Task: estimate the LDA result for a (10-11)-oriented surface of Cu2V (P6/mmm) (10.0 Å film).
Answer: work function 4.85 eV

Q: What does PBEsol give for a (311)-oriented surface of Rh3Sc (Pm-3m) (5.8 Å film)?
A: The work function is 4.12 eV.

Task: estimate the r²SCAN result for a (110) film of WIr (about 8 Å thick, with Al for the outermost Ir).
Answer: work function 4.21 eV

Task: estimate the PBEsol result for a (110)-oriented surface of CuFePd3 (Cmcm) (7.6 Å film).
Answer: work function 4.71 eV

Task: estimate the PBEsol result for a (11-20)-oriented surface of C2GaSTi4 (P-6m2) (6.2 Å film).
Answer: work function 3.50 eV

Q: What does PBEsol+SOC give for the (10-10) surface of UHg2 (P6/mmm) (17.6 Å film)?
A: The work function is 4.58 eV.

Task: estimate the r²SCAN result for a (001)-oriented surface of CaCs4F5 (I4/m) (9.0 Å film).
Answer: work function 1.80 eV

Task: estimate the HSE06 result for the (110) surface of NbNi (P4/mmm) (3.8 Å film).
Answer: work function 3.85 eV

Task: estimate the HSE12s result for a (001)-oriented surface of PPdTi (Pnma) (10.9 Å film).
Answer: work function 3.75 eV

Task: estimate the HSE06 result for a (110)-oriented surface of AgCu2Zn3 (P4/mmm) (8.0 Å film).
Answer: work function 4.44 eV

Task: estimate the r2SCAN+D3(BJ) result for a free-standing 2D crystal of S6TaZr2 (C2/m) (2 layers) (remark: doubtful).
Answer: work function 5.33 eV

Q: What does PBEsol give for a (100)-oriented film of Al2Ni (about 8 Å thick ({100} on the underlying tetragonal axes), with Ga for the outermost Al)?
A: The work function is 4.71 eV.

Task: estimate the v2-sregTM result for the (110) surface of Co2Hf3Si4 (C2/m) (14.2 Å film).
Answer: work function 3.88 eV

Q: What does r²SCAN give for a (110)-oriented surface of Pd4Pt5Rh (P4/mmm) (5.8 Å film)?
A: The work function is 5.37 eV.

Task: estimate the LDA result for a (010)-oriented surface of TiW3 (Immm) (8.9 Å film).
Answer: work function 4.95 eV

Task: estimate the optB86b-vdW result for a (110)-oriented surface of InNiPdY (F-43m) (9.3 Å film).
Answer: work function 3.56 eV